DFT results

amorphous phase of Ru65Al35, melt-quenched by PBEsol (remark: a learned potential made the glass) → Fermi-level density of states 0.84 states/(eV atom)
amorphous In-Ga-Zn-O (In:Ga:Zn = 2:1:2), In atom (bonded to 5 O; 3.67 Å from the defect) at an O vacancy (charge +2; the missing O was bonded to 1 Ga and 3 Zn; nearest metals Ga at 1.8 Å, Zn at 2.0 Å, Zn at 2.2 Å, Zn at 2.7 Å and In at 3.6 Å) by LAK on r²SCAN geometries (remark: such values missed their lab check, which had only other elements; a learned potential made the glass) → ¹¹⁵In C_Q 211 MHz
molybdenite (MoS2) in P63/mmc, F on the S site by HSE06 (remark: this method missed its lab check) → highest stable charge q 1 e
MoO2Cl2 adsorbed on fluorinated bixbyite In2O3(111), with 3.4 bridging F per nm², coverage 0.56 per nm², intact by r²SCAN+rVV10 (remark: not checked against measurements; a bond of the surface opens) → adsorption energy, negative when adsorption is favourable -1.92 eV
aqueous conversion of [Ba(NO3)(H2O)8]⁺ (distorted capped square antiprismatic, singlet, ligand bound by 1 O) to [Ba(NO3)(H2O)7]⁺ (capped square antiprismatic, singlet, ligand bound by 2 O), balanced by liquid water; ligand, in any protonation state: nitrate by LC-ωPBE-D3(BJ)/SMD//B3LYP-D4 with no outer waters (remark: not checked against measurements) → standard free energy change ΔG° at 25 °C -25.0 kJ mol⁻¹
gaseous ReI5, name: rhenium pentaiodide by PBE0-D3(BJ)//ωB97X-D3(BJ) (remark: not checked against measurements; includes a large, rough spin-orbit shift; probably a little low, as the bonds to iodine come out too short) → vertical detachment energy (VDE) of the anion 3.91 eV
Ge, substitutional C dopant next to a substitutional N dopant, at the measured lattice, charge -1, atom: C with 3 Ge at 1.94 Å, part of the defect by PBEsol ΔSCF on r²SCAN geometries (remark: such values missed their lab check; one k-point can split like atoms by about 0.3 eV; less sure, as charge may have moved towards the hole) → C 1s core-level shift with respect to C_Ge in the 0 charge state -1.61 eV
NbBr3 adsorbed on Si-terminated NbSi2(10-12) by detailed balance with unit sticking on optB88-vdW//rev-vdW-DF2 (remark: the same calculation in rev-vdW-DF2 missed its lab check on binding energies; the surface itself rearranges) → log10(kd/s⁻¹) for desorption at 200 °C -27.9, log10(kd/s⁻¹) for desorption at 300 °C -19.8, log10(kd/s⁻¹) for desorption at 400 °C -14.1
Sn(NMe2)4 adsorbed on bare InP(110), coverage 0.68 per nm², reacted: split into SnC6H18N3 (on In) and C2H6N (on P), 1 Sn-N bond opened by rev-vdW-DF2//r²SCAN+rVV10 (remark: the same calculation in r2SCAN+rVV10 missed its lab check; other products may be lower) → E_ads for reactive adsorption from the gas phase (negative if exothermic) -2.34 eV
wurtzite Ga0.75Sc0.25N with oxygen substituted on 6.25% of anion sites and a compensating cation-vacancy concentration of 2.08% of cation sites, stress-free, one quasi-random Ga35Sc12N45O3 cell by HSE06 (remark: not checked against measurements) → a lattice parameter 3.274 Å, c lattice parameter 5.200 Å
aqueous cleavage of the Si-P bond of SiH2(OH)-PH2 (a cluster model of phosphorus-doped silicon) by F⁻, 3 further explicit waters, etchant at 1 mol/L, associative path by B3LYP-D4/C-PCM (remark: this method missed its lab check) → Gibbs free energy increase at 25 °C between the two points that define the ωB97M-V barrier 61.1 kJ mol⁻¹
otherwise H-covered Si(001) with a (2×1) reconstruction, reaction Si2H5* + H* → SiH2* + SiH4(g) (elimination from an adsorbed fragment; the group's SiH3 leaves with the other site's H, and its Si atom bonds to that site) at the two atoms of one dimer (Si-Si2H5 and Si-H), 2.36 nm² cell by transition-state theory on HSE06-D3(BJ)//r²SCAN+rVV10 (remark: not checked against measurements) → log10 of the rate constant in s⁻¹ at 400 °C -4.8, log10 of the rate constant in s⁻¹ at 600 °C -0.4, log10 of the rate constant in s⁻¹ at 800 °C 2.3, log10 of the rate constant in s⁻¹ at 1000 °C 4.2